Formula; Symmetry; Theory; Remark; Formation energy referenced to the P4/mmm phases of MgY2CrB and MgY2MnB [meV/atom]
Mg2Y4MnCrB2; I4/mmm; SCAN+rVV10; doubtful: it includes the strain energy of another functional's geometry; -9.472